Within HSE06 hybrid DFT, In$_2$Zr$_6$N [Fm-3m] (remark: without LO-TO splitting) is found to have a highest Γ-point phonon frequency of 463 cm^-1.